Simulation summary

The band of the rock of CH3 bonded to N (mixed with the antisymmetric N-C stretch of CH3 bonded to N; torsion of OH bonded to Si; the 2nd highest in wavenumber of 3 such; 9 modes per cell) at the reacting site after the step Hf-O-H* + Hf(NMe2)4 → Hf-O-Hf(NMe2)3* + HNMe2 (earlier: HfCl4 binds at O-H and loses Cl as HCl, then H2O replaces the grafted group's Cl with OH, releasing HCl (three times)) on hydroxylated (101) face of α-cristobalite SiO2 with 4.9 OH nm⁻² present as single silanols (1.6 nm² cell) was studied in r2SCAN+rVV10 (remark: such values missed their lab check in r2SCAN+rVV10; the product may have lower forms), where its min. harmonic freq. in the band equals 1081 cm⁻¹ and its harmonic vibrational frequency of the band's highest mode equals 1175 cm⁻¹.